r²SCAN+rVV10 gives polar Pca2₁ Hf0.5Zr0.5O2 containing Tb on 18.8% of cation sites together with compensating O-site vacancies on 4.69% of O sites (relaxed lattice parameters and positions (zero stress), one Hf13Zr13Tb6O61 SQS, no configurational averaging) (remark: the polar phase is strongly distorted; a more distorted form of the stress-free polar phase is lower) an effective coordination number of Tb of 6.7, a mean bond length of Tb of 2.303 Å, an effective coordination number of Hf of 6.5, a mean bond length of Hf of 2.124 Å, an effective coordination number of Zr of 6.3 and a mean bond length of Zr of 2.136 Å.